Computed values

formula; symmetry; case; theory; remark; result
metal-ferroelectric-metal stack of (001)-oriented P4mm BaTiO3 and Al(001) electrodes at zero bias; -; 16 cation planes thick, ending in TiO2 below and BaO above, fcc Al strained to fit the film, abrupt single-domain model, polarized away from the top interface; PBEsol with a finer k-mesh on r2SCAN+rVV10 geometries; "the same calculation in HSE06 missed its lab check; an electrode reconstructed; carriers spilled into the film in r2SCAN+rVV10, so barriers and fields reflect a pinned band edge, not the interface"; "electron Schottky barrier height with polarization pointing away from the interface -0.39 eV; n-type Schottky barrier with polarisation pointing towards the interface -0.13 eV; hole injection barrier at the electrode from which the polarization points away 2.20 eV; hole barrier height for polarization directed toward the interface 1.94 eV"
ZrO2 in the monoclinic P21/c phase; -; clamped to the polar phase's (001) plane at -3% biaxial strain, in its own lowest orientation; HSE06 on r2SCAN+rVV10 geometries; not checked against measurements; theoretical VBM–CBM gap 5.33 eV
surface reaction Ti(NH2)I2_ads → Ti(NH)I2_ads + H_ads on TiN(100), N/Ti termination; -; -; RPBE//rev-vdW-DF2; this method puts whole depositions too far uphill; energy change of the surface reaction, each species adsorbed on its own 0.34 eV
non-crystalline InGaZnO4 formed by cooling at 270 kelvin per picosecond; -; "O atom (bonded to 2 In and 2 Ga; 3.30 Å from the defect) at an O vacancy holding two H (charge +2; as one H on metal and a hydroxyl; the missing O was bonded to 1 In, 1 Ga and 2 Zn; nearest metals Ga at 1.8 Å, Zn at 2.1 Å, In at 2.3 Å, Zn at 2.5 Å and Zn at 3.3 Å)"; LAK on r2SCAN geometries; "such values missed their lab check; a learned potential made the glass"; ¹⁷O quadrupolar coupling constant C_Q 2.46 MHz
amorphous Si3N4 surface with 4.3 NH2 and 4.3 NH groups per nm²; -; "surface N atom (bonded to 3 Si; 3.7 Å below the adsorbate-free surface's top heavy atom) beside intact adsorbed Ti(NMe2)4, coverage 0.86 per nm²"; r2SCAN ΔSCF on r2SCAN+rVV10 geometries; "its lab check passed, but had no case like this; one small patch, and a learned potential made the glass; the surface is metastable, as it has a lower form; partly dissociated, with a bond stretched by over 18%; a bond of the surface opens"; "N 1s XPS peak position on a binding-energy scale zeroed at the adsorbate-free surface's vacuum level and calibrated with one measured line 401.21 eV; N 1s core-level shift with respect to the substrate line 0.19 eV; initial-state component of the N 1s binding energy shift with respect to the substrate line 0.43 eV; final-state component of the N 1s CLS (referenced to the substrate line) -0.24 eV"
isolated neutral Cs–Bi atom pair; -; lowest electronic state found, head-on collision, by centre-of-mass energy; scalar-relativistic r2SCAN; not checked against measurements; "closest-approach distance at 300 eV 1.071 angstrom; closest-approach distance at 1000 eV 0.799 angstrom; closest-approach distance at 3000 eV 0.584 angstrom"
gaseous Mo(O)H; -; name: hydridooxomolybdenum; ωB97M-V without VV10//ωB97X-D3(BJ); -; permanent electric dipole moment 2.56 D
intermediate minimum on the potential energy surface for the gas-phase ligand exchange ZrF4 + AlH(CH3)2 → ZrHF3 + Al(CH3)2F; -; singlet, with both the old and the new bonds; ωB97X-D3(BJ); -; "entropy with respect to the infinitely separated reactants (298 K, 1 bar) -153.4 J/(mol K); zirconium–aluminum interatomic distance for the additional bond joining the reactants 3.02 angstrom; MBO of the extra Zr–Al bond between the two reactants 0.17; sum of Hirshfeld charges on the atoms of the first reactant -0.05 e"
an O vacancy with added 2 F near the interface of amorphous Al2O3 on amorphous InGaZnO4; -; 5.1 Å into the amorphous Al2O3 from interface 2; hybrid DFT (HSE06); "one site in one model; not checked against measurements"; Eb relative to 2 free F atoms (positive if bound), at fixed charge q = 0 10.79 eV
bare ruthenium(0001); -; "reaction HfCp(NMe2)3 → C11H22HfN3* + H* (by C-H scission; HfCp(NMe2)3 = (cyclopentadienyl)tris(dimethylamido)hafnium) at a full inhibitor layer of pivalic acid (bound by tBuCOOH → C5H9O2* + ½ H2; 3.8 per nm²), less one molecule per cell,, 1.57 nm² cell"; rev-vdW-DF2//r2SCAN+rVV10; "not checked against measurements; the inhibitors move aside, over an unknown barrier"; reaction energy before product desorption, relative to the separated reactants -0.34 eV
S on the Si site at the (131) twin boundary in C54 TiSi2; -; substituting on the most compressed Si site, one solute atom per 0.73 nm², with a the shortest axis and c the longest; DFT (r2SCAN); not checked against measurements; segregation energy E_seg (zero: solute substituting in bulk TiSi2, negative: bound) 0.09 eV
amorphous 1:3:6 indium-gallium-zinc oxide; -; "O atom (bonded to 1 Ga and 2 Zn; 3.61 Å from the defect) at interstitial H (charge +1; as a hydroxyl; nearest metals Zn at 2.4 Å, Zn at 2.5 Å, Zn at 2.5 Å, Zn at 2.6 Å and Ga at 2.8 Å)"; DFT (r2SCAN); "not checked against measurements; a learned potential made the glass; without the cell's charged background, about 0.2 eV higher per unit of positive charge; with the core hole its sign may differ"; "initial-state chemical shift of the O 1s binding energy from its mean in the defect-free film -0.21 eV; O 1s binding energy shift in the initial-state approximation, relative to the same atom without the defect 0.04 eV"
initially bare MgO(100), after replacing 2.8 O per nm² by 2 Cl each; -; 1.41 nm² cell; r2SCAN+rVV10; a rebuilt layer, which a real surface needn't reach; "mean net Bader charge before modification, lifted surface Mg atoms bonded to 3 added Cl atoms 1.74 e; average Bader atomic charge after the modification, for lifted surface Mg bonded to 3 of the added Cl 1.72 e"
gas-phase dissociative electron attachment e⁻ + SeMe(SiH3) → SeMe + SiH3⁻; -; -; CCSD(T)//ωB97X-D3(BJ); not checked against measurements; minimum energy thermochemically required for the reaction at 0 K 1.73 eV
a Si dangling bond (backed by three Si) near the interface of HfO2/SiO2 on Si(001); -; 0.6 Å into the Si from interface 4, the lower (001) face of Si against SiO2, total charge 0, reaction: Si• + H2 → Si-H + H; HISS; "one path at one site in one model; the released atom ends up bonded, not free; an end point may not be fully relaxed; more than one step, with one saddle converged; the same calculation in HSE06 missed its lab check"; apparent reaction barrier measured from the isolated neutral dangling bond and gaseous H2 1.36 eV
initially bare α-quartz SiO2(0001), closed by siloxane bridges, after replacing 0.7 O per nm² by 2 Cl each; -; 1.44 nm² cell; r2SCAN+rVV10; from a provisional projection; "avg. ICOHP (Si–O back bonds, intact), before modification, surface Si binding 1 added Cl -9.12 eV; mean ICOHP per intact Si–O back bond in the modified surface, surface Si carrying 1 added Cl -8.92 eV"
SiO2/Si0.75Ge0.25(001) interface with the Si0.75Ge0.25 strained to Si; -; Si dangling bond (backed by two Si and one Ge, a model of the Pb1 centre) near the interface, 1.0 Å into the Si0.75Ge0.25 from interface 1, total charge 0, reaction: Si• + H2O → Si-OH + H; RPBE + transition-state theory with a kT/h prefactor; "one path at one site in one model; the released atom ends up bonded, not free; an end point may not be fully relaxed; not checked against measurements"; "base-10 logarithm of the zero-point-corrected forward rate in s⁻¹ at 125 °C -10.0; base-10 logarithm of the zero-point-corrected forward rate in s⁻¹ at 400 °C -0.4; log10 of the reverse-reaction rate per second with zero-point vibrational energy correction, 125 °C -7.9; log10 of the reverse-reaction rate per second with zero-point vibrational energy correction, 400 °C 0.8"
m-hafnium oxide; -; Ni dopant on a Hf site, charge +2, spin 1, about C1 symmetry, nucleus: Hf with 7 O at 2.02 to 2.33 Å, 2.33 Å from the atom with the most spin; hybrid DFT (HSE06); "hardly checked against measurements for such a metal; a lower, rearranged state exists; the isotropic part lacks core polarization"; "Hf-177 isotropic HFCC -13.9 MHz; dipolar ¹⁷⁷Hf hyperfine coupling constant T (A∥ = a_iso + 2T) 0.48 MHz"
S substituting for Si at the coincidence interface of tetragonal WSi2(110) with Si-terminated 3C-SiC(111); -; one solute atom per 0.71 nm², matched at 4:9 surface cells, rotated by 0.2°, SiC strained by -1.7% and -2.5%; DFT (r2SCAN); "this method missed its lab check; an idealized interface, with no sites tried inside the SiC"; "change in ideal work of separation per segregant atom, Rice-Wang thermodynamic model, segregant on the WSi2 fracture surface (negative if embrittling) -0.35 eV; change in interfacial work of separation ΔW_sep per area, solute on the WSi2 side after fracture -0.08 J m-2"
Rh (rhodium); Fm-3m, cubic; substitutional Te on the Rh site at the maximum of the generalized stacking fault energy (GSFE) curve for 1/6[11-2] slip on the (111) plane; DFT (r2SCAN); not checked against measurements; "E_seg at the site nearest the fault plane, negative for binding -0.263 eV; Δγ per 1% of sites (dilute random solution estimate) -16.7 mJ/m²"
tetragonal (P42/nmc) ZrO2 with Al on 3.12% of the cation sites, Y on 3.12% of the cation sites and compensating vacancies on 1.56% of the O sites; -; stress-free, one quasi-random Zr30AlYO63 cell; r2SCAN+rVV10; -; "mean qB(Al) 2.59 e; mean qB(Zr) 2.69 e; mean qB(Y) 2.27 e; mean qB(O) -1.36 e"
rutile TiO2 with 2 Al_Ti and 1 V_O per 8-f.u. cell; -; lowest arrangement found, (001) film at +1% biaxial strain, space group Cm, the ideal rutile cell's axes a ≤ b, single domain at 0 K and fixed strain; DFT (PBEsol); "the same calculation in r2SCAN+rVV10 missed its lab check; undoped rutile TiO2 comes out much too soft"; "lowest principal value of the static dielectric constant κ 25.4; intermediate principal static dielectric constant 31.2; largest eigenvalue of the static dielectric tensor 82.6"
aqueous Ge-Si scission with HF2⁻ as the etching species (Ge(SiH3)F2-SiH3 cluster for SiGe); -; 3 further explicit waters, etchant at 1 mol/L, associative path; r2SCAN-D4/SMD//B3LYP-D4; "this method missed its lab check; in ωB97M-V/SMD it lies below a neighboring minimum, so is no barrier from that side"; free energy of TS5 (2 H transfers) relative to isolated reactants at 25 °C 111.4 kJ/mol
wurtzite AlN with 16.7% Y on the cation sublattice; -; stress-free, one quasi-random Al40Y8N48 cell; hybrid DFT (HSE06); not checked against measurements; "unit-cell edge length a 3.226 angstrom; lattice constant c 5.067 angstrom"